DFT results

* K2CoVO4(OH) in Ama2: r2SCAN+U net magnetization 0.0 μ_B/atom
* InCl in Pnma: PBE density ρ 3.98 g/cm^3, decomposition energy (negative if stable) -23 meV/atom, energy of cohesion 2.74 eV per atom [lab value: InCl (P213): density 4180 kg/m³ (298 K), cohesive energy 2.95 eV per atom]
* magnesium hexafluorosilicate (MgSiF6) in R-3: r2SCAN+rVV10 enthalpy of formation -3.5 eV per atom
* ScCo4P2 in P42/mnm: PBEsol density ρ 7.06 g/cm^3, Fermi-level density of states 0.94 per eV per atom
* kalistrontite (potassium strontium sulfate): DD-r2SCANH with spin-orbit coupling computed bandgap energy 10.5 eV
* La3Al in Pm-3m, (111) surface: r2SCAN surface energy γ 0.8 J m-2
* NaBaCl3 in Cmcm: HSE06 computed bandgap energy 6.2 eV
* TlFeBr4 in Pnna: r2SCAN+rVV10 largest site-resolved magnetic moment 3.76 Bohr magnetons, μ_0M_s 0.00 T, FM stabilisation energy against the most favourable competing order -13 meV per magnetic atom
* BaFeSb2 in P4/nmm: PBE enthalpy of formation -0.4 eV per atom
* manganite (manganese oxyhydroxide): r2SCAN density ρ 4.32 g/cm^3, decomposition energy (negative if stable) -21 meV/atom, energy of cohesion 4.52 eV per atom [lab value: density 4.3 g/cm³ (manganite (γ))]
* KSr2SbI2 in P-3m1: r2SCAN enthalpy of formation -1.6 eV per atom
* BaCuHSe in P4/nmm: r2SCAN+rVV10 mean atomic volume 20 Å³/atom
* NbMoO5Br in Cm: r2SCAN+rVV10 density ρ 4.72 g/cm^3, decomposition energy (negative if stable) 61 meV/atom, energy of cohesion 5.75 eV per atom
* Mn2Cu3ZnAl2 in P-4m2: r2SCAN largest site-resolved magnetic moment 3.76 Bohr magnetons, μ_0M_s 0.85 T, magnitude of the spin polarization at the Fermi level 5 %, FM stabilisation energy against the most favourable competing order 117 meV per magnetic atom
* YCoGa2 in Cmcm: r2SCAN mean atomic volume 17 Å³/atom
* K2Ba(O2)2 in Ibam: r2SCAN mean atomic volume 18 Å³/atom
* Ca2Y2Sn2O in I4/mmm: r2SCAN+rVV10 enthalpy of formation -1.5 eV per atom
* Chevrel phase LiMo6S8: r2SCAN net magnetization 0.0 μ_B/atom
* Hf2Mo3Ge4 in P21/c: PBE incompressibility 171 GPa
* NaTlF4 in I41/amd: r2SCAN high-frequency dielectric constant ε_∞ 2.73, lowest zone-center optical phonon frequency 54 1/cm, max. Gamma-point phonon frequency (incl. LO/TO splitting) 448 1/cm
* BaMn2SbAs in I4mm: r2SCAN mean atomic volume 26 Å³/atom
* orthorhombic neodymium cobaltite in Pnma: r2SCAN+U density ρ 7.74 g/cm^3 [lab value: density 7.738 g/cm³ (perovskite, from unit-cell volume)]
* ordered HfSnSe2.5S0.5 in Pmn21: HSE06+D3 mean atomic volume 25 Å³/atom
* Sr5Cu2F12 in I4/mmm: DD-r2SCANH with spin-orbit coupling computed bandgap energy 5.8 eV